{"compound": "zinc at the [1-10] tilt Σ11 (113) symmetric coincidence-site-lattice grain boundary in FCC Cu", "system": "1 solute atom per 0.85 nm²", "method": "r²SCAN", "remark": "not checked against measurements", "free-surface segregation energy, ΔE_seg^FS, relative to substitutional solute in bulk Cu, for the lowest-energy site on either fracture surface (negative = segregation favored) [eV]": -0.32}